alpha-Pt2Si, neutral platinum-site vacancy, Si-rich case, periodic cell with 24 atoms by PBE (remark: doubtful: it includes the strain energy of another functional's geometry) -> formation energy 0.54 eV
Ga2AlAs3 in I-4m2, neutral copper in an interstitial position, referenced to the elemental phases, 30 atoms per supercell, biaxial ε_∥ = +1% in (001) by PET-OMat-S (machine-learned potential) -> formation energy 1.37 eV